a Ga vacancy plus added H near the amorphous SiO2/amorphous InGaZnO4 interface (2.6 Å into the amorphous InGaZnO4 from interface 1) was studied in r2SCAN (remark: one site in one model; the defect moves or rebonds away from this site; includes a wider rearrangement of the stack; not checked against measurements), where its binding energy (positive if bound) relative to interstitial H 6.0 Å into the amorphous InGaZnO4 (Fermi level at the VBM of amorphous InGaZnO4) equals 0.64 eV.